Within DD-r2SCANH, MgZnS2 (magnesium zinc sulfide) [P-4m2] is found to have a calculated smallest direct gap of 4.560 eV.
Within WC, CdZn3Se2Te2 [Pmm2] is found to have a calculated electronic band gap of 0.67 eV.
the Pd-Cd compound Pd3Cd7 [Im-3m] was studied in PBEsol, where its formation energy per atom equals -0.16 eV per atom.
V2SnO6 (vanadium tin oxide) [C2/c] was studied in MACE-MPA-0 (machine-learned potential), where its bulk modulus B equals 81 GPa.